α-cristobalite SiO2(101) surface with a single-silanol density of 4.9 nm⁻², reaction O-SiMe2(NMe2)* → O-SiHMe2* + MeN=CH2 (β-hydride elimination; following O-H* + SiMe2(NMe2)2 → O-SiMe2(NMe2)* + HNMe2; the grafted Si is bonded to one O of the surface), 1.63 nm² cell
functional: r2SCAN+rVV10
transition-state Bader charge of the reacting Si atom: 3.02 e
transition-state Bader charge of the reacting N atom: -1.52 e
transition-state Bader charge of the reacting C atom: 0.70 e
transition-state Bader charge of the reacting H atom: -0.58 e

amorphous Si3N4 with 4.3 NH2 and 4.3 NH per nm², reaction [CHO2]* + MoO2Cl2 → Cl* + [CHO2]MoO2Cl at a full inhibitor layer of HCOOH (bound by HCOOH + NH2* → CHO2* + NH3; 4.3 per nm²), less one molecule per cell,, 1.16 nm² cell
functional: r2SCAN+rVV10
remark: an unconfirmed saddle; one patch of a glass that a learned potential made; the slab has a lower form
transition-state Bader charge of the reacting Si atom: 3.06 e
transition-state Bader charge of the reacting O atom: -1.24 e
transition-state Bader charge of the reacting Mo atom: 2.57 e
transition-state Bader charge of the reacting Cl atom: -0.72 e